Calculated properties

HSE06 run on cubic SnBaO3, temperature: 300 finished: maximum directional lattice thermal conductivity κ_lat at room temperature (BTE with HSE06 force constants) = 7.95 W m-1 K-1, mean lattice contribution to the thermal conductivity at room temperature with all elements monoisotopic (Boltzmann equation, HSE06) = 8.03 W m-1 K-1, four-phonon scattering fraction for heat-carrying phonons at room temperature (BTE, HSE06) = 14.0 %, MFP below which phonons contribute 50% of κ_lat at room temperature (HSE06, BTE) = 12.6 nm, lattice thermal conductivity κa at room temperature (Boltzmann transport, HSE06 hybrid functional) = 7.95 W m-1 K-1, phononic thermal conductivity κph parallel to the crystallographic b axis at room temperature from the BTE at the HSE06 level = 7.95 W m-1 K-1; vs measured: thermal conductivity = 9.7 W/(m K) (cubic, ceramic, 298 K)
r²SCAN, from the Fermi surface run on Sc3MgN (Pm-3m) finished: mean plasma energy ħω_p = 1.24 eV